{"compound": "bare, distorted (100) surface of cubic TaN", "system": "surface Ta atom (bonded to 4 N, and to O and C of the adsorbate; 0.5 Å below the adsorbate-free surface's top heavy atom; one of 2 alike) beside intact adsorbed CO2, adsorbed at an areal density of 0.65/nm²", "method": "PBEsol ΔSCF on r2SCAN+rVV10 geometries", "remark": "its lab check passed, but had no case like this; the thin slab distorts; the surface is metastable, as it has a lower form; the slab is probably too thin, so it may be 0.4 eV off; its calibration, in a metal, may not carry over; a bond of the surface opens", "binding energy of the Ta 4f7/2 photoemission line (zero at the Fermi level, calibrated using one measured line) [eV]": 23.64}